DFT results

1. Al2 As1 O8 P1 (P222): PBE0@PBE computed min. direct gap 6.258 eV
2. Hf1 O4 Sn1 (Cmmm), -0.8% biaxial strain in the (010) plane: HSE06@PBE computed min. direct gap 4.335 eV